r2SCAN+rVV10 predicts that Bi2 S5 Sn2 (space group Pnma) has a magnetization M of 0.00 Bohr magnetons per atom.
r2SCAN+rVV10 predicts that Bi1 Hf1 Ni1 (space group F$\bar{4}$3m) has a magnetization M of 0.00 Bohr magnetons per atom.
HSEsol gives zinc-blende SnTe a magnetization M of 0.00 Bohr magnetons per atom.
DFT-r2SCAN gives ordered Cd$_{0.5}$Zn$_{0.5}$Te$_{0.75}$Se$_{0.25}$ (space group C2) a magnetization M of 0.00 Bohr magnetons per atom.
HSE06+D3 predicts that Cu1 In1 Si1 Te4 (space group I$\bar{4}$) has a magnetization M of 0.00 Bohr magnetons per atom.
r2SCAN+rVV10 gives LiGe3SbTe5 (space group R3m) a magnetization M of 0.00 Bohr magnetons per atom.
DFT-r2SCAN gives As1 N1 Zr3 (space group Cmcm) a magnetization M of 0.00 Bohr magnetons per atom.
r2SCANh gives Mo12 O48 Sn1 Zn11 (space group C2) a magnetization M of 0.00 Bohr magnetons per atom.
DFT-r2SCAN predicts that Ni3 Ru1 V4 Zr4 (space group Amm2) (remark: the magnetic order is undecided) has a magnetization M of 0.26 Bohr magnetons per atom.
r2SCAN+rVV10 gives Ga12 Mg1 Y4 (space group Im$\bar{3}$m) a magnetization M of 0.00 Bohr magnetons per atom.
DFT-r2SCAN predicts that Al1 Co2 Si1 (space group Fm$\bar{3}$m) has a magnetization M of 0.31 Bohr magnetons per atom.
DFT-r2SCAN gives ordered CdGe$_{0.5}$Si$_{0.5}$N$_{2}$ (space group I$\bar{4}$) a magnetization M of 0.00 Bohr magnetons per atom.
DFT-HSE06 predicts that BeCdSi2P4 (space group I-42m) has a magnetization M of 0.00 Bohr magnetons per atom.
HSE06+D3 gives Sn1 Te4 Zr1 (space group Cmc2$_{1}$) a magnetization M of 0.00 Bohr magnetons per atom.
DFT-r2SCAN predicts that Ir17 Mg36 Tc1 (space group P4/mmm) has a magnetization M of 0.00 Bohr magnetons per atom.
DFT-r2SCAN predicts that Ba2Ni2Zn (space group R-3m) (remark: the magnetic order is undecided) has a magnetization M of 0.19 Bohr magnetons per atom.
DFT-r2SCAN predicts that F6 Ge1 Tl2 (space group Fm$\bar{3}$m) has a magnetization M of 0.00 Bohr magnetons per atom.
r2SCAN+rVV10 predicts that LaNi2In2 (space group I4/mmm) has a magnetization M of 0.00 Bohr magnetons per atom.
DFT-r2SCAN gives ordered In$_{0.5}$Al$_{0.5}$N (space group Pna2$_{1}$) a magnetization M of 0.00 Bohr magnetons per atom.
r2SCAN+rVV10 gives Cs2SeS (space group P21/c) a magnetization M of 0.00 Bohr magnetons per atom.
DFT-r2SCAN predicts that ordered Rb$_{0.25}$Na$_{0.75}$Ag$_{2}$ (space group P3m1) has a magnetization M of 0.00 Bohr magnetons per atom.
DFT-r2SCAN predicts that O6 Ru2 Y1 (space group P$\bar{3}$1m) has a magnetization M of 0.00 Bohr magnetons per atom.
DFT-r2SCAN predicts that Al1 Mn1 Ta1 (space group Cmcm) has a magnetization M of 0.00 Bohr magnetons per atom.
DFT-r2SCAN gives Cu1 Ir2 Tb2 (space group Immm) (remark: 4f moments left out) a magnetization M of 0.00 Bohr magnetons per atom.